First-principles data

According to r²SCAN, Sc$_{35}$Al$_{12}$N$_{25}$ [#12] has a theoretical density of 3.74 g cm⁻³, an E$_{hull}$ (compound itself excluded from the hull) of 46 meV per atom, a cohesion energy of 5.85 eV per atom and a DOS at E$_{F}$ of 0.26 per eV per atom. According to r²SCAN, ZrPtGe [#62] has a theoretical density of 11.60 g cm⁻³, an E$_{hull}$ (compound itself excluded from the hull) of 58 meV per atom, a cohesion energy of 6.15 eV per atom and a DOS at E$_{F}$ of 0.07 per eV per atom. According to derived from HSE06, and from the study of a defect (r2SCAN, against HSE06's band edges), Fe on Ga's site in Ga7BN8 [Cm] has a separation of the Fe acceptor level E$_{A}$ from the nearer of E$_{V}$ and E$_{C}$ of 0.79 eV. According to r²SCAN, a Ti$_{5}$Re$_{3}$OsPd(001) slab [#99] has a surface energy γ of 1.93 J/m^2. At the r²SCAN level, LuTi$_{5}$Pt$_{5}$AuGe$_{6}$ [#25] shows a total magnetic moment per atom of 0.00 μB per atom. According to rev-vdW-DF2, GeAs$_{2}$Te$_{4}$ [#186] has a theoretical density of 6.22 g cm⁻³ and an E$_{hull}$ (compound itself excluded from the hull) of 7 meV per atom. Experimentally, GeAs2Te4 (trigonal, R-3m) has a density of 6.26 g/cm³ (X-ray density). At the r2SCAN+rVV10 level, K$_{2}$Zn$_{21}$Se$_{22}$ [#115] shows a formation energy of -0.85 eV per atom. According to r²SCAN, Co$_{4}$Ga$_{3}$Al [#139] has a computed band gap E$_{g}$ of 0.00 eV. According to r²SCAN, a Pd$_{5}$Cu$_{2}$Ge(001) slab [#55] has a surface energy γ of 1.54 J/m^2. At the r²SCAN level, an YAsS(001) slab [#64] shows a surface energy γ of 0.57 J/m^2. At the r2SCANh level, HgCd$_{15}$Ge$_{16}$N$_{32}$ [#1] shows a formation energy of -0.09 eV per atom. According to r2SCAN+rVV10, K4MgS3 [C2221] has a formation energy of -1.21 eV per atom. According to the study of a defect (r2SCAN+rVV10, against HSE06's band edges, with one trapped carrier's self-interaction removed), As on Se's site in Sr3SnSe4 [Cmmm] has a defect formation energy at mid-gap under the most favorable growth conditions of 0.75 eV. At the r²SCAN level, a rhodium trifluoride(01-12) slab [#167] (another cut) (remark: may be polar) shows a surface energy γ of 1.34 J/m^2. At the r2SCAN+rVV10 level, Zn3BeTe4 [Pmn21] shows a formation energy of -0.51 eV per atom. According to r²SCAN, HfTi$_{2}$O$_{6}$ [#70] has a formation energy of -3.45 eV per atom. According to RPBE, a D0a MoNi$_{3}$(001) slab (slab: large) has an energy of hydrogen adsorption with the revised Perdew–Burke–Ernzerhof (RPBE) functional of -0.45 eV, an energy of nitrogen adsorption with the revised Perdew–Burke–Ernzerhof (RPBE) functional of -0.62 eV and a hydrogen adsorption energy minus nitrogen adsorption energy calculated with the RPBE functional of 0.17 eV. According to r²SCAN, a Sc$_{2}$NSe(10-14) slab [#166] has a molecular NH$_{3}$ adsorption energy (DFT, r2SCAN) of -0.95 eV. At the HSE06 level, Li$_{3}$AlSb$_{2}$ [#64] shows a computed band gap E$_{g}$ of 1.36 eV. At the r²SCAN level, a CaLaAlHfO$_{6}$(001) slab [#7] shows a surface energy γ of 1.47 J/m^2. At the DD-r2SCANH with spin-orbit coupling level, BiMgZnVO$_{6}$ [#11] shows a smallest vertical gap relative to the band gap E$_{g}$, both from DD-r2SCANH of 0.12 eV. According to HSE06, diaspore (AlO(OH)) [Pnma] has a computed band gap E$_{g}$ of 7.74 eV. At the r2SCAN+rVV10 level, LiIr4Bi12 [Im-3] shows an incompressibility of 88 GPa. At the r2SCAN+rVV10 level, ThCu2P2 [P-3m1] shows a G-modulus of 41 GPa and an E of 111 GPa. At the HSE06 level, Y$_{5}$N$_{3}$Te$_{3}$ [#63] shows a computed band gap E$_{g}$ of 1.71 eV. According to optB88-vdW, TaS2 [P-6c2] has a computed band gap E$_{g}$ of 0.00 eV. At the r²SCAN level, Ti2CO [I41/amd] shows a theoretical density of 5.16 g cm⁻³, an E$_{hull}$ (compound itself excluded from the hull) of 25 meV per atom, a cohesion energy of 6.89 eV per atom and a DOS at E$_{F}$ of 0.38 per eV per atom. According to r2SCAN+rVV10, BaNiGeO [P4/nmm] has a theoretical density of 6.73 g cm⁻³, an E$_{hull}$ (compound itself excluded from the hull) of 60 meV per atom, a cohesion energy of 5.01 eV per atom and a DOS at E$_{F}$ of 0.35 per eV per atom. According to r2SCAN+U, Li$_{2}$NiCoO$_{4}$ [#10] has a G-modulus of 61 GPa and an E of 161 GPa. At the r²SCAN level, SrY$_{2}$Sc$_{2}$HfO$_{6}$(O$_{2}$)$_{3}$ [#8] shows a cell volume per atom of 12.3 A^3/atom. At the r2SCAN+rVV10 level, Sc$_{7}$InGa$_{2}$S$_{12}$ [#2] shows a formation energy of -1.80 eV per atom. According to r2SCAN+U, CsKMnAs2O6 [P21] has a theoretical density of 3.66 g cm⁻³.